Simulation summary

monoclinic HfO2 (space group P21/c), Al on Hf's site next to interstitial Cu, charge -1, spin 1/2, about C1 symmetry, nucleus: Hf with 7 O at 2.07 to 2.26 Å and 1 Cu at 2.71 Å, 2.71 Å from the atom with the most spin
functional: hybrid DFT (HSE06)
remark: hardly checked against measurements for such a metal; this charge is never the stable one; the orbital term is left out, and may be large; the isotropic part lacks core polarization
principal ¹⁷⁷Hf hyperfine value (smallest in size): -1.68 MHz
principal ¹⁷⁷Hf hyperfine value (middle in size): -3.75 MHz
principal ¹⁷⁷Hf hyperfine value (largest in size): 10.6 MHz

alpha-quartz silica, complex of S at the O position and Hf at the Si position, charge +3, spin 1/2, about C1 symmetry, nucleus: Hf with 6 O at 1.89 to 2.56 Å, part of the defect, 3.84 Å from the atom with the most spin
functional: hybrid DFT (HSE06)
remark: the isotropic part lacks core polarization
principal ¹⁷⁷Hf hyperfine value (smallest in size): -0.52 MHz
principal ¹⁷⁷Hf hyperfine value (middle in size): -0.96 MHz
principal ¹⁷⁷Hf hyperfine value (largest in size): -1.21 MHz

β-silicon nitride, complex of Hf at the Si position and C at the Si position, charge -1, spin 1/2, about Cs symmetry, nucleus: Hf with 5 N at 2.01 to 2.30 Å, part of the defect, 2.97 Å from the atom with the most spin
functional: hybrid DFT (HSE06)
remark: the isotropic part lacks core polarization
principal ¹⁷⁷Hf hyperfine value (smallest in size): 50.4 MHz
principal ¹⁷⁷Hf hyperfine value (middle in size): 52.3 MHz
principal ¹⁷⁷Hf hyperfine value (largest in size): 53.4 MHz

ordered Hf0.5Zr0.5O2 (space group Pc), complex of Ti at the Hf position and La at the Zr position, polar orthorhombic phase, Hf and Zr in alternate (001) planes, charge -2, spin 1/2, about C1 symmetry, nucleus: Hf with 7 O at 2.05 to 2.27 Å, 3.56 Å from the atom with the most spin
functional: hybrid DFT (HSE06)
remark: hardly checked against measurements for such a metal; the isotropic part lacks core polarization
principal ¹⁷⁷Hf hyperfine value (smallest in size): 5.13 MHz
principal ¹⁷⁷Hf hyperfine value (middle in size): 5.28 MHz
principal ¹⁷⁷Hf hyperfine value (largest in size): 6.26 MHz